{"compound": "interstitial silicon impurity just beneath the (100) face of tungsten", "system": "1.2 × 10¹⁴ Si atoms/cm², most stable position in the 2.15–4.3 Å depth range", "method": "rev-vdW-DF2", "remark": "metastable, as a structure with a displaced host atom lies over 1 eV lower", "Si local vibrational mode (LVM) frequency, lowest of three, host frozen [1/cm]": 415, "middle of three vibrational eigenfrequencies with only the Si atom free to move [1/cm]": 425, "vibrational wavenumber of Si in the frozen host (highest of its three modes) [1/cm]": 676}